Simulation summary

derived from r²SCAN and from AFQMC on cohesion (with the RPA's size correction) gives the yttrium aluminum oxide YAlO3 (Imma) an E_coh/V (AFQMC) of 0.682 eV/Å³.